Computed values

At the DFT-HSE06 level, Na2AgBiBr6 in R3 shows a computed Eg (direct) of 3.77 eV. At the DFT-HSE06 level, trigonal Li₂TeCl₆ in P3̄1m, no. 162 shows a computed Eg (direct) of 3.30 eV.